| Formula | Symmetry | System | Method | Remark | Result |
|---|---|---|---|---|---|
| β-silicon nitride | - | Ge on the N site, most stable configuration of each charge state | DFT-r2SCAN | not checked against measurements | V<sub>rel</sub> (q = +3, E<sub>F</sub> = VBM) 4.1 Å3; trace of the relaxation volume tensor for q = +3, E<sub>F</sub> at the CBM 11.0 Å3; formation energy shift per percent of tensile biaxial (001) strain, q = +3, at E<sub>F</sub> = E<sub>V</sub> -302 meV/%; dE_f/dε for uniaxial stress ∥ [100] (ε > 0 in tension, q = +3, E<sub>F</sub> = E<sub>VBM</sub>, min. over orientations) -140 meV/%; formation energy change per unit tensile strain under [100] uniaxial stress, highest value over orientations, q = +3, E<sub>F</sub> at the valence band maximum -16 meV/% |
| α-alumina | - | Y on the Al site, most stable configuration of each charge state | DFT-HSE06 | not checked against measurements | relaxation volume ΔV<sub>rel</sub> of the 0 charge state 13.1 Å3; rate of change of formation energy with (001) in-plane biaxial tensile strain at charge 0 -427 meV/%; dE_f/dε (uniaxial stress ∥ [100], tensile ε > 0, q = 0) -150 meV/% |
| zinc-blende SiGe | - | Cr on the Si site, chemically ordered alloy, most stable configuration at every charge state | DFT-HSE06 | not checked against measurements | V<sub>rel</sub> (q = -1, E<sub>F</sub> = VBM) 5.6 Å3; trace of the relaxation volume tensor for q = -1, E<sub>F</sub> at the CBM 8.5 Å3; lower bound over defect orientations of the formation energy change per unit tensile biaxial strain in the (001) plane, charge -1, Fermi level at VBM -82 meV/%; upper bound over defect orientations of the formation energy change per unit tensile biaxial strain in the (001) plane, charge -1, Fermi level at VBM -17 meV/%; dE_f/dε for uniaxial stress ∥ [110] (ε > 0 in tension, q = -1, E<sub>F</sub> = E<sub>VBM</sub>, min. over orientations) -88 meV/%; formation energy change per unit tensile strain under [110] uniaxial stress, highest value over orientations, q = -1, E<sub>F</sub> at the valence band maximum 9 meV/% |
| B1 zirconium nitride | - | N vacancy next to O on the N site, at the energy minimum of the migration path | RPBE | a rival form or path lies close; not checked against measurements | relaxation volume 0.8 Å3 |
| CuAl2 | I4/mcm | off-center Zr on Cu's site | DFT-r2SCAN | a host atom left its site as it relaxed; may depend on the cell's size | defect relaxation volume (192-site supercell) 21.1 Å3; minimum interatomic distance between the defect atom and Cu 2.63 Å; off-center displacement of the Zr defect atom 0.84 Å |
| cubic boron nitride | - | W interstitial, at the energy minimum of the migration path | DFT-r2SCAN | a rival form or path lies close; not checked against measurements | V<sub>rel</sub> (q = +2, E<sub>F</sub> = VBM) 25.8 Å3; trace of the relaxation volume tensor for q = +2, E<sub>F</sub> at the CBM 26.9 Å3 |
| alpha-quartz silica | P3<sub>2</sub>21 | Pt on the Si site, most stable configuration of each charge state | HSEsol | not checked against measurements | relaxation volume ΔV<sub>rel</sub> of the 0 charge state 28.3 Å3 |
| cubic CoSi (cobalt monosilicide) | P2<sub>1</sub>3 | In on the Co site | DFT-r2SCAN | - | defect relaxation volume (216-site supercell) 14.2 Å3; minimum interatomic distance between the defect atom and Si 2.53 Å; off-center displacement of the In defect atom 0.07 Å; Bader net charge of the indium atom forming the defect 0.47 e |
| diamond cubic Si | Fd-3m | Tl on Si's site, in its lowest form at each charge | DFT-r2SCAN | - | relaxation volume ΔV<sub>rel</sub> of the 0 charge state 12.5 Å3; rate of change of formation energy with (001) in-plane biaxial tensile strain at charge 0 -96 meV/%; minimum ∂E<sub>form</sub>/∂ε over orientations, uniaxial tension along [110] with lateral relaxation, charge state 0 -71 meV/%; highest slope of formation energy vs. tensile strain among defect orientations, uniaxial stress along [110], charge 0 -19 meV/% |
| monoclinic hafnium oxide | P2<sub>1</sub>/c | oxygen divacancy, most stable configuration of each charge state | DFT-r2SCAN | the pair may not be bound; not checked against measurements | V<sub>rel</sub> (q = +4, E<sub>F</sub> = VBM) 5.1 Å3; trace of the relaxation volume tensor for q = +4, E<sub>F</sub> at the CBM 8.5 Å3; formation energy shift per percent of tensile biaxial (001) strain, q = +4, at E<sub>F</sub> = E<sub>V</sub> 26 meV/%; formation energy strain slope, uniaxial tension ∥ [100], q = +4, E<sub>F</sub> − E<sub>VBM</sub> = 0 74 meV/% |
| zinc-blende silicon carbide | - | Ru on the Si site, most stable configuration of each charge state | DFT-r2SCAN | not checked against measurements | relaxation volume ΔV<sub>rel</sub> of the 0 charge state 5.4 Å3; rate of change of formation energy with (001) in-plane biaxial tensile strain at charge 0 -103 meV/%; dE_f/dε (uniaxial stress ∥ [110], tensile ε > 0, q = 0) -55 meV/% |
| cubic Ni<sub>3</sub>Si (trinickel silicide) | Pm-3m | bound N–vacancy pair, with the vacancy on the Si site,, nitrogen with 1 Si and 4 Ni in its coordination shell | DFT-r2SCAN | rough, from a coarse k-mesh | relaxation volume 4.9 Å3 |
| orthorhombic nickel monosilicide | Pnma | Mg on the Ni site | DFT-r2SCAN | not checked against measurements | relaxation volume 10.3 Å3; biaxial strain coefficient of the formation energy, (001) plane, tensile strain positive -138 meV/%; slope of defect formation energy vs. axial tensile strain, uniaxial stress in the [100] direction -35 meV/% |
| cubic RuSi (ruthenium monosilicide) | Pm-3m | H interstitial, energetically preferred site, H with 2 Ru and 2 Si neighbors | DFT-r2SCAN | rough, from a coarse k-mesh | relaxation volume 4.8 Å3 |
| wurtzite AlN | P63mc | Mg on Al's site next to interstitial H, in its lowest form at each charge | DD-r2SCAN | the pair may not be bound; not checked against measurements | V<sub>rel</sub> (q = -2, E<sub>F</sub> = VBM) 9.3 Å3; trace of the relaxation volume tensor for q = -2, E<sub>F</sub> at the CBM -4.7 Å3; formation energy shift per percent of tensile biaxial (001) strain, q = -2, at E<sub>F</sub> = E<sub>V</sub> -375 meV/%; dE_f/dε for uniaxial stress ∥ [100] (ε > 0 in tension, q = -2, E<sub>F</sub> = E<sub>VBM</sub>, min. over orientations) -138 meV/%; formation energy change per unit tensile strain under [100] uniaxial stress, highest value over orientations, q = -2, E<sub>F</sub> at the valence band maximum -131 meV/% |
| zinc-blende InP | F-43m | vacancy of In next to a vacancy of P, in its lowest form at each charge | DFT-r2SCAN | - | relaxation volume ΔV<sub>rel</sub> of the 0 charge state -2.5 Å3; rate of change of formation energy with (001) in-plane biaxial tensile strain at charge 0 10 meV/%; minimum ∂E<sub>form</sub>/∂ε over orientations, uniaxial tension along [110] with lateral relaxation, charge state 0 -5 meV/%; highest slope of formation energy vs. tensile strain among defect orientations, uniaxial stress along [110], charge 0 15 meV/% |